| Formula | System | Functional | Remark | Result |
|---|---|---|---|---|
| amorphous Al2O3 with 7.2 OH per nm² | reaction C3H9OSi* + H2 → C3H10OSi + H* at a full inhibitor layer of (diethylamino)trimethylsilane (bound by SiMe3(NEt2) + H* → SiC3H9* + C4H11N; 2.7 per nm²), 1.11 nm² cell, gas at 10 Pa | transition-state theory on HSE06-D3(BJ)//r²SCAN+rVV10 | r2SCAN+rVV10 missed its lab check on layers' densities and losses; one patch of a glass that a learned potential made; the slab has a lower form | Arrhenius activation energy of the reaction from the adsorbed state at 250 °C 1.58 eV; log10 of the rate constant from the adsorbed state in s⁻¹ at 250 °C -5.0; log10 k<sub>r</sub> (reverse reaction, k<sub>r</sub> in s⁻¹) at 250 °C 7.7; E<sub>A</sub> (Arrhenius) for volatile product desorption at 250 °C 1.23 eV; log10 of the rate coefficient for desorption of the gaseous product in s⁻¹ at 250 °C 6.6; log10 of the reactive sticking coefficient at 250 °C -19.2 |
| amorphous SiO<sub>2</sub> with 4.1 OH/nm² | reaction O-H* + Mo(C6H6)2 → O-Mo(C6H6)(C6H6·H)* at a full inhibitor layer of (dimethylamino)trimethylsilane (bound by SiMe3(NMe2) + H* → SiC3H9* + C2H7N; 2.8 per nm²), supercell area 1.45 nm², p<sub>gas</sub> = 10 Pa | transition-state theory on r²SCAN+rVV10 | not checked against measurements; a spectator ligand has slipped on or left its metal; one patch of a glass that a learned potential made; the slab has a lower form; with estimated vibrations | Arrhenius activation energy of the reaction from the adsorbed state at 250 °C 3.27 eV; base-10 logarithm of the Arrhenius A factor for reaction from the adsorbed precursor state in s⁻¹ at 250 °C 12.0; log10 of the rate constant from the adsorbed state in s⁻¹ at 250 °C -19.5; log10 k<sub>r</sub> (reverse reaction, k<sub>r</sub> in s⁻¹) at 250 °C 3.5 |
| clean W(110) surface | reaction Ru(tmm)(CO)3 → C7H5O3Ru* + H* (by C-H scission; Ru(tmm)(CO)3 = tricarbonyl(trimethylenemethane)ruthenium) at a full inhibitor layer of trimethoxy(propyl)silane (bound by Si(nPr)(OMe)3 → SiC5H13O2* + CH2O* + ½ H2; 2.0 per nm²), supercell area 1.48 nm², p<sub>gas</sub> = 10 Pa | transition-state theory on r²SCAN+rVV10 | not checked against measurements; an unconfirmed saddle; the inhibitors move aside, over an unknown barrier; with estimated vibrations | Arrhenius activation energy of the reaction from the adsorbed state at 250 °C 1.68 eV; base-10 logarithm of the Arrhenius A factor for reaction from the adsorbed precursor state in s⁻¹ at 250 °C 10.3; log10 of the rate constant from the adsorbed state in s⁻¹ at 250 °C -5.9; log10 k<sub>r</sub> (reverse reaction, k<sub>r</sub> in s⁻¹) at 250 °C 2.3; log10 of the reactive sticking coefficient at 250 °C -17.9 |
| amorphous HfO2 with 6.7 OH per nm² | reaction [C5H9O2]* + Hf(NMe2)4 → NMe2* + [C5H9O2]Hf(NMe2)3* (Hf(NMe2)4 = tetrakis(dimethylamido)hafnium) at a full inhibitor layer of pivalic acid (bound by tBuCOOH + OH* → C5H9O2* + H2O; 3.3 per nm²), 1.19 nm² cell, gas at 10 Pa | transition-state theory on ωB97M-V//r²SCAN+rVV10 | not checked against measurements; a higher saddle may lie on the way; an unconfirmed saddle; one patch of a glass that a learned potential made; with estimated vibrations | Arrhenius activation energy of the reaction from the adsorbed state at 250 °C 1.81 eV; log10 of the rate constant from the adsorbed state in s⁻¹ at 250 °C -9.9; base-10 logarithm of the per-site forward rate in s⁻¹ at 250 °C, assuming no reverse reaction -19.1 |
| bare Cu(111) | reaction Hf(NMe2)4 → C8H23HfN4* + H* (by C-H scission; Hf(NMe2)4 = tetrakis(dimethylamido)hafnium) at a full inhibitor layer of 1,3-dimethylimidazol-2-ylidene (bound by IMe → C5H7N2* + ½ H2; 3.4 per nm²), less one molecule per cell,, 1.48 nm² cell, gas at 10 Pa | transition-state theory on optB88-vdW//r²SCAN+rVV10 | not checked against measurements; from a constrained structure, not a true saddle; its electronic state is in doubt; the inhibitors move aside, over an unknown barrier; with estimated vibrations | Arrhenius activation energy of the reaction from the adsorbed state at 250 °C 1.69 eV; log10 of the rate constant from the adsorbed state in s⁻¹ at 250 °C -6.4; log10 of the reactive sticking coefficient at 250 °C -14.9 |
| NH<sub>2</sub>/NH-terminated amorphous Si<sub>3</sub>N<sub>4</sub> (4.3 NH<sub>2</sub>/nm², 4.3 NH/nm²) | reaction N-H* + HfCl4 → N-HfCl3* + HCl at a full inhibitor layer of acetic acid (bound by AcOH + NH2* → C2H3O2* + NH3; 4.3 per nm²), less one molecule per cell,, supercell area 1.16 nm², p<sub>gas</sub> = 10 Pa | transition-state theory on rev-vdW-DF2//r²SCAN+rVV10 | not checked against measurements; its edge-sharing tetrahedra may be unusually reactive; one patch of a glass that a learned potential made; the slab has a lower form; with estimated vibrations | Arrhenius activation energy of the reaction from the adsorbed state at 250 °C 1.50 eV; log10 of the rate constant from the adsorbed state in s⁻¹ at 250 °C -1.4; log10 k<sub>r</sub> (reverse reaction, k<sub>r</sub> in s⁻¹) at 250 °C 12.3; log10 of the reactive sticking coefficient at 250 °C -1.6 |
| bare Mo(110) | reaction [C4H9O3P]H* + MoCl5 → [C4H9O3P]MoCl4* + HCl at a full inhibitor layer of butylphosphonic acid (bound by BuPO3H2 → PC4H10O3* + ½ H2; 5.9 per nm²), 1.54 nm² cell, gas at 10 Pa | transition-state theory on r²SCAN+rVV10 | not checked against measurements; each molecule is taken to wait as the bound ion; from a constrained structure, not a true saddle; the adsorbed precursor is ionized, so this holds only at about one per cell; with estimated vibrations | Arrhenius activation energy of the reaction from the adsorbed state at 400 °C 4.91 eV; base-10 logarithm of the Arrhenius A factor for reaction from the adsorbed precursor state in s⁻¹ at 400 °C 12.0; log10 of the rate constant from the adsorbed state in s⁻¹ at 400 °C -24.8 |
| amorphous Ta2O5 with 4.7 OH per nm² | reaction O-H* + HfCl4 → O-HfCl3* + HCl at a full inhibitor layer of acetic acid (bound by AcOH + OH* → C2H3O2* + H2O; 3.9 per nm²), less one molecule per cell,, 1.27 nm² cell, gas at 10 Pa | transition-state theory on r²SCAN+rVV10 | not checked against measurements; one patch of a glass that a learned potential made; the slab has a lower form; with estimated vibrations | Arrhenius activation energy of the reaction from the adsorbed state at 250 °C 0.50 eV; base-10 logarithm of the Arrhenius A factor for reaction from the adsorbed precursor state in s⁻¹ at 250 °C 13.1; log10 of the rate constant from the adsorbed state in s⁻¹ at 250 °C 8.3; log10 of the reactive sticking coefficient at 250 °C 0.0 |
| clean Ru(0001) surface | reaction AlMe2(OiPr) → AlMe(OiPr)* + Me* (AlMe2(OiPr) = isopropoxodimethylaluminium) at a full inhibitor layer of butanethiol (bound by BuSH → C4H9S* + ½ H2; 5.7 per nm²), less one molecule per cell,, supercell area 1.57 nm², p<sub>gas</sub> = 10 Pa | transition-state theory on rev-vdW-DF2//r²SCAN+rVV10 | not checked against measurements; from a constrained structure, not a true saddle; the top may be a constrained point on the way into the layer; with estimated vibrations | Arrhenius activation energy of the reaction from the adsorbed state at 250 °C 0.36 eV; log10 of the rate constant from the adsorbed state in s⁻¹ at 250 °C 8.6; log10 k<sub>r</sub> (reverse reaction, k<sub>r</sub> in s⁻¹) at 250 °C 4.1; base-10 logarithm of the per-site forward rate in s⁻¹ at 250 °C, assuming no reverse reaction -1.0 |
| clean Ir(111) surface | reaction HfCl4 → HfCl3* + Cl*, supercell area 1.02 nm², p<sub>gas</sub> = 10 Pa | transition-state theory on r²SCAN+rVV10 | this method missed its lab check on sticking probabilities | Arrhenius activation energy of the reaction from the adsorbed state at 250 °C 0.51 eV; base-10 logarithm of the Arrhenius A factor for reaction from the adsorbed precursor state in s⁻¹ at 250 °C 13.3; log10 of the rate constant from the adsorbed state in s⁻¹ at 250 °C 8.4; log10 k<sub>r</sub> (reverse reaction, k<sub>r</sub> in s⁻¹) at 250 °C 11.4; base-10 logarithm of the per-site forward rate in s⁻¹ at 250 °C, assuming no reverse reaction 4.1 |
| hydroxylated m-ZrO<sub>2</sub>(-111) surface (4.5 bridging OH/nm²) | reaction O-H* + HfCl4 → O-HfCl3* + HCl at a full inhibitor layer of acetylacetone (enol) (bound by Hacac + OH* → C5H7O2* + H2O; 3.0 per nm²), supercell area 1.33 nm², p<sub>gas</sub> = 10 Pa | transition-state theory on rev-vdW-DF2//r²SCAN+rVV10 | not checked against measurements; from a constrained structure, not a true saddle; with estimated vibrations | Arrhenius activation energy of the reaction from the adsorbed state at 250 °C 0.80 eV; log10 of the rate constant from the adsorbed state in s⁻¹ at 250 °C 4.6; log10 of the reactive sticking coefficient at 250 °C -9.9 |
| clean (100) surface of TiN | reaction RuO4 → RuO3* + O* at a full inhibitor layer of pyridine (bound by pyridine → C5H4N* + ½ H2; 4.5 per nm²), less one molecule per cell,, supercell area 1.78 nm², p<sub>gas</sub> = 10 Pa | transition-state theory on r²SCAN+rVV10 | not checked against measurements; its electronic state is in doubt; with estimated vibrations | Arrhenius activation energy of the reaction from the adsorbed state at 250 °C 0.38 eV; base-10 logarithm of the Arrhenius A factor for reaction from the adsorbed precursor state in s⁻¹ at 250 °C 13.2; log10 of the rate constant from the adsorbed state in s⁻¹ at 250 °C 9.5; log10 k<sub>r</sub> (reverse reaction, k<sub>r</sub> in s⁻¹) at 250 °C 9.5; base-10 logarithm of the per-site forward rate in s⁻¹ at 250 °C, assuming no reverse reaction 4.3 |
| amorphous Si<sub>2</sub>N<sub>2</sub>O surface terminated with 1.7 NH<sub>2</sub>, 3.4 OH and 3.4 NH groups per nm² | reaction O-H* + SiH3Cl → O-SiH3* + HCl, supercell area 1.18 nm², p<sub>gas</sub> = 10 Pa | transition-state theory on r²SCAN+rVV10 | this method missed its lab check on sticking probabilities; its edge-sharing tetrahedra may be unusually reactive; one patch of a glass that a learned potential made; the slab has a lower form; with estimated vibrations | Arrhenius activation energy of the reaction from the adsorbed state at 250 °C 0.65 eV; base-10 logarithm of the Arrhenius A factor for reaction from the adsorbed precursor state in s⁻¹ at 250 °C 11.8; log10 of the rate constant from the adsorbed state in s⁻¹ at 250 °C 5.5; log10 k<sub>r</sub> (reverse reaction, k<sub>r</sub> in s⁻¹) at 250 °C 6.4; log10 of the reactive sticking coefficient at 250 °C -7.0 |
| amorphous TiO2 with 4.1 OH per nm² | reaction [C6H6N]* + MoCl5 → Cl* + [C6H6N]MoCl4 at a full inhibitor layer of aniline (bound by aniline + OH* → C6H6N* + H2O; 2.7 per nm²), 1.46 nm² cell, gas at 10 Pa | transition-state theory on optB88-vdW//r²SCAN+rVV10 | not checked against measurements; from a constrained structure, not a true saddle; its electronic state is in doubt; one patch of a glass that a learned potential made; the products lie above the transition state; with estimated vibrations | Arrhenius activation energy of the reaction from the adsorbed state at 400 °C 0.14 eV; log10 of the rate constant from the adsorbed state in s⁻¹ at 400 °C 12.1 |
| Cu2O(100) with 5.6 bridging OH per nm² (a model of copper's native oxide) | reaction Mo(C6H6)2 → Mo(C6H6)* + C6H6, 1.43 nm² cell, gas at 10 Pa | transition-state theory on rev-vdW-DF2//r²SCAN+rVV10 | this method missed its lab check on sticking probabilities; a higher saddle may lie on the way; a lower path may exist; an unconfirmed saddle; its electronic state is in doubt; with estimated vibrations | Arrhenius activation energy of the reaction from the adsorbed state at 250 °C 1.58 eV; log10 of the rate constant from the adsorbed state in s⁻¹ at 250 °C -1.7 |
| buckled-dimer p(2×2) phase of the clean (100) face of silicon | reaction Si2H6 → SiH2(SiH3)* + H*, supercell area 1.18 nm², p<sub>gas</sub> = 10 Pa | transition-state theory on r²SCAN+rVV10 | this method missed its lab check on sticking probabilities; a lower path may exist | Arrhenius activation energy of the reaction from the adsorbed state at 250 °C 0.07 eV; base-10 logarithm of the Arrhenius A factor for reaction from the adsorbed precursor state in s⁻¹ at 250 °C 11.3; log10 of the rate constant from the adsorbed state in s⁻¹ at 250 °C 10.7; log10 k<sub>r</sub> (reverse reaction, k<sub>r</sub> in s⁻¹) at 250 °C -3.9; base-10 logarithm of the per-site forward rate in s⁻¹ at 250 °C, assuming no reverse reaction 4.2 |